DFT results

Task: estimate the r2SCAN+rVV10 result for C3H4N3ORbS3 [P-1].
Answer: modulus of rigidity 7.8 GPa, Young's modulus E 20.6 GPa, lateral contraction ratio ν 0.32, theoretical density 2.22 g cm⁻³, bulk modulus 16.8 GPa and universal anisotropy index A^U 4.4